First-principles data

r2SCAN meta-GGA predicts that complex of one oxygen vacancy and 2 hydrogen atoms near the a-ZrO2/a-SiO2 interface (1.2 Å into the a-ZrO2 from interface 1) (remark: one site in one model; shallow levels aren't counted; the passivant doesn't stay bonded at the defect; the defect moves or rebonds away from this site; a nearby site is lower; a lower state of another sort isn't counted) has a stable charge state q at EF = EV (amorphous ZrO2) of 4 e and an equilibrium charge state at EF = EC in a-ZrO2 of 0.00 e.